Hg3Zn5Te8 [P3m1] was studied in PET-OMat-S (machine-learned potential), where its lowest zone-center optical phonon frequency (negative if imaginary) equals 15.08 cm⁻¹.
monoclinic Fe₂PdPt [C2/m, #12] was studied in MACE-MPA-0 (machine-learned potential), where its lowest zone-center optical phonon frequency (negative if imaginary) equals 99.86 cm⁻¹.
A sheet of GeI2 was studied in PBE, where its lowest zone-center optical phonon frequency (negative if imaginary) equals 67.16 cm⁻¹.
Within PBEsol, rhombohedral C₂NbTa [R-3m, #166] is found to have a lowest zone-center optical phonon frequency (negative if imaginary) of 106.8 cm⁻¹.